First-principles data

| compound | space group | case | theory | calculated bandgap [eV] |
|---|---|---|---|---|
| orthorhombic CsHNb$_2$O$_5$ | Pna2$_1$, No. 33 | without spin polarization | r2SCAN meta-GGA | 2.8 |